First-principles data

β-trisilicon tetranitride, aluminum–boron defect pair (Al_Si–B_Si), ground-state configuration in each charge state | hybrid DFT (HSE06) (remark: not checked against measurements) | relaxation volume of the defect with charge 0 -0.4 Å3 | formation energy sensitivity to equibiaxial tensile strain in the (001) plane for the defect with charge 0, ∂E_form/∂ε -207 meV/% | lowest slope of formation energy vs. tensile strain among defect orientations, uniaxial stress along [100], charge 0 -136 meV/% | maximum ∂E_form/∂ε over orientations, uniaxial tension along [100] with lateral relaxation, charge state 0 21 meV/%
gaseous Sn(NEtMe), name: (ethylmethylamido)tin | binary-encounter-Bethe (BEB) theory on Hartree-Fock orbitals with an ωB97M-V threshold (remark: this method missed its lab check) | maximum total electron ionization cross section σ_max 15.1 Å²
C-type yttrium(III) oxide, germanium–nitrogen defect pair (Ge_Y–N_O), charge -1, spin 1/2, on the Y site with 6 O at a mean 2.28 Å, about C1 symmetry, nucleus: Ge with 1 N at 1.82 Å and 2 O at 1.91 to 1.95 Å, part of the defect and with the most spin | hybrid DFT (HSE06) (remark: this charge is never the stable one; the isotropic part lacks core polarization) | smallest-magnitude principal value of the ⁷³Ge hyperfine tensor -668 MHz | ⁷³Ge A-tensor principal component (second largest in magnitude) -669 MHz | largest-magnitude principal value of the ⁷³Ge hyperfine tensor -724 MHz
cubic BAs (F-43m), interstitial Ti, in the lowest form on its migration path | hybrid DFT (HSE06) (remark: not checked against measurements) | relaxation volume of the defect with charge 0 15.6 Å3
α-cristobalite SiO2(101) with 4.9 single silanols per nm², reaction O-H* + AlH3(NEtMe2) → O-AlH2(NEtMe2)* + H2 (first ligand exchange), 1.63 nm² cell | r²SCAN+rVV10 | highest occupied level of the slab relative to the vacuum level after the reaction and removal of any gaseous product -6.80 eV | post-reaction slab LUMO (vs. vacuum, any volatile product removed) -0.86 eV | net change over the step in the simulation cell's out-of-plane dipole (positive outwards, initial surface to final surface, any gas-phase product removed) 0.69 e Å
dipalladium silicide (P-62m), boron interstitial (Bᵢ), ground-state configuration, B adjacent to 2 Si and 3 Pd | DFT (r2SCAN) (remark: rough, from a coarse k-mesh) | V_rel 6.9 Å3
incoming H atom adsorbed on Ru(10-15) with 3.0 O per nm² already on the surface, A = 1.35 nm² | r²SCAN+rVV10//rev-vdW-DF2 (remark: the same calculation in rev-vdW-DF2 missed its lab check on clean surfaces) | formation energy referenced to gas-phase H₂ -0.67 eV | shift in adsorption energy vs. the clean surface (positive if weaker) 0.08 eV
alpha-aluminium oxide, nickel interstitial (Niᵢ), M_tot = 1 μ_B at q = -1, M_tot = 0 μ_B at q = -2 | DD-r²SCAN (remark: one charge is never the lowest (negative U)) | ε(1−/2−) − Ev 7.94 eV | Ec − ε(1−/2−) 2.21 eV
pristine NiSi(010) in the Pnma setting with b as the smallest lattice parameter, Br atom (in Br3Ti; bonded to Ti, and to Si of the surface) of reacted TiBr4 (split into Br3Ti (on Ni and Si) and Br (on Si)), at a coverage of 0.89/nm² | r²SCAN ΔSCF on r²SCAN+rVV10 geometries (remark: not checked against measurements; the thin slab distorts; the surface is metastable, as it has a lower form; other products may be lower) | ΔBE(Br 3d5/2) vs. Br bonded to Ti in TiBr₄(g) (adsorbate-free surface work function Φ added) -2.14 eV | Br 3d5/2 BE shift, initial-state part (adsorbate-free surface WF added, reference: Br bonded to Ti in gas-phase TiBr₄) 0.08 eV | Br 3d5/2 BE shift due to final-state effects, referenced to Br bound to Ti in TiBr₄ vapor (WF of the adsorbate-free surface added to the BE) -2.22 eV
grain boundary diffusion of H in bcc Nb along the Σ5(210)[001] symmetric tilt boundary | RPBE (remark: the same calculation in r2SCAN missed its lab check) | substitutional hydrogen energy relative to the most stable hydrogen state there 0.94 eV | ΔE(H_i) relative to the most stable H state there 0.00 eV
an extra Co atom in densified amorphous SiO2, charge 0, mean over cells' lowest sites | DD-PBE0 on r²SCAN geometries (remark: not checked against measurements; the glass is a bond-switching model) | solution energy referenced to the isolated Co atom -0.81 eV
freestanding ZrO₂ membrane with (101) faces and 5 cation layers, derived from the tetragonal P42/nmc polymorph, indexed to lattice parameters 3.6, 3.6 and 5.2 Å, peroxo groups on both faces, from 4 added O per 45 Å² cell on each | LDA on r²SCAN+rVV10 geometries (remark: not checked against measurements; it may have no barrier to the lower form; only metastable) | surface energy σ (mean of both faces, relative to the crystal and free O2 at 0 K) 1.5 J m⁻² | energy with respect to the bulk monoclinic (P21/c) phase and isolated O₂ at 0 K 490.7 meV per cation | ΔE per O added as peroxide (from bare film + O₂, ΔE < 0 favourable) 0.089 eV | size of the vacuum-level shift from one face to the other 0.12 eV